Simulation summary

AlCl3 adsorbed on the α-cristobalite SiO2 (101) surface (4.9 single silanols nm⁻²), coverage 0.61 per nm², intact
functional: rev-vdW-DF2//r2SCAN+rVV10
remark: the same calculation in r2SCAN+rVV10 missed its lab check; counts from the monomer, though the vapour can be largely dimers
energy of adsorption, negative when adsorption is favorable: -1.52 eV

MoBr3 on Mo(321)
functional: optB88-vdW//rev-vdW-DF2
remark: the same calculation in rev-vdW-DF2 missed its lab check; some starts fell apart, so it may be short-lived
E_ad (negative = bound): -5.92 eV
ΔE_f (vs. Mo(s), HBr(g), H2(g)): -5.35 eV